DFT (r2SCAN) gives SrPt4Ag [F-43m] (on the lattice of CaPt4Ag) a phonon-limited resistivity at 300 K of 23.1 μΩ cm.

DFT (PBEsol) predicts that TiIrRuSn [I-4m2] (remark: without LO-TO splitting) has a highest zone-center phonon frequency of 243 cm-1.